ordered Ga0.875Al0.125As (F-43m), Al-site Pt, ordered alloy; DD-RSH-CAM; full width at half maximum of the emission band at room temperature for electron capture at charge 0 0.19 eV
Si2Cl6(ads) → SiCl2SiCl3(ads) + Cl(ads) on NiSi2(111) (Si termination, Ni precoverage 15.6 nm⁻²), 1.15 nm² of surface per periodic cell; harmonic transition-state theory on RPBE//rev-vdW-DF2 (remark: the saddle is mainly another motion than the bond's breaking; may be too fast, as any rise to the separated fragments isn't counted; the reactant is unbound in this method, so this means little); log10 k_fwd (s⁻¹) at 200 °C 8.1; log10 k_fwd (s⁻¹) at 300 °C 8.8; log10 k_fwd (s⁻¹) at 400 °C 9.3
Ti2CN (I41/amd), Ti-site Li, ordered alloy; RPBE on r²SCAN geometries (remark: not checked against measurements); Li impurity formation energy, referenced to bulk Li and bulk Ti 2.89 eV
MoI4(a) → MoI3(a) + I(a) on the Mo(110) surface with a preadsorbed silicon density of 10.7 atoms/nm², 1.12 nm² of surface per periodic cell; optB88-vdW//rev-vdW-DF2 (remark: the same calculation in rev-vdW-DF2 missed its lab check on clean surfaces' barriers); apparent activation energy relative to the gas-phase reactant -2.91 eV
diamond-cubic Ge, Si at a substitutional site complexed with N at a substitutional site, at the measured lattice, charge 0, spin 1/2, about Cs symmetry, nucleus: N with 1 Si at 1.80 Å and 2 Ge at 1.99 to 2.00 Å, part of the defect, 3.02 Å from the atom with the most spin; r²SCAN on HSE06 geometries (remark: in a test radical the isotropic part was over 25% off the all-electron value); isotropic ¹⁴N hfcc 43.5 MHz; ¹⁴N dipolar HFCC A_dip (A∥ = A_iso + 2A_dip) 3.45 MHz
one adsorbed platinum atom at a step with a triangular microfacet (B type) on the (111) surface of palladium; RPBE (remark: the same calculation in r2SCAN+rVV10 missed its lab check on metal adatoms; the adatom is metastable, as it's lower once it enters or rearranges the surface; the slab's magnetism may be an artefact); adsorption energy at the base of the step, with respect to an isolated atom (negative means binding) -4.178 eV
CH3OH adsorbed on Rh(100); rev-vdW-DF2; shortest O–Rh bond length between adsorbate and surface 2.24 Å; r(C–H) within the adsorbate 1.10 Å; r(C–O) within the adsorbate 1.45 Å; r(O–H) within the adsorbate 0.98 Å
monoclinic (P21/c) ZrO2 with Si on 3.12% of the cation sites and Sn on 3.12% of the cation sites, stress-free, one quasi-random Zr30SiSnO64 cell; r²SCAN+rVV10 (remark: not checked against measurements); tr(ε_∞)/3 4.79
amorphous In-Ga-Zn-O (In:Ga:Zn = 5:1:6), Zn atom (bonded to 4 O; 2.41 Å from the defect) at interstitial H (charge -1; as a hydroxyl; nearest metals Zn at 2.4 Å, Zn at 2.4 Å, Zn at 2.4 Å, Ga at 2.6 Å and In at 2.7 Å); DFT (r2SCAN) (remark: such values missed their lab check; a learned potential made the glass; it may ionize in a larger cell; metals trap two of the electrons, and in HSE06 such forms are almost never as stable as charge +1; includes a lasting rearrangement of the glass); ⁶⁷Zn NQCC (C_Q) -16.5 MHz; electric field gradient asymmetry parameter 0.46
solid Cd(C12H28NP2Te2)2 (C12H28NP2Te2 has SMILES CC(C)P(=[Te])(N=P([Te-])(C(C)C)C(C)C)C(C)C), molecular crystal, space group P-1, 4 formula units per primitive cell; rev-vdW-DF2; ρ 1.916 g/cm³
cation-deficient wurtzite Al0.75Sc0.25N with 2.08% of cation sites vacant to compensate O on 6.25% of anion sites, (0001) layer, 0% biaxial strain, one quasi-random Al35Sc12N45O3 structure, lowest polarization-inversion path found with no constraint on the path, 48 formula units; DFT (r2SCAN) (remark: not checked against measurements); ferroelectric switching energy barrier 70.0 meV per formula unit
wurtzite AlN, vacant Al site complexed with Al-site Sc, charge -2, spin 1/2, about C1 symmetry, nucleus: Al with 4 N at 1.86 to 1.89 Å, 1.89 Å from the atom with the most spin; hybrid DFT (HSE06) (remark: the isotropic part lacks core polarization); ²⁷Al isotropic hyperfine coupling constant -25.7 MHz; ²⁷Al anisotropic hyperfine constant b (A∥ = a + 2b) 1.28 MHz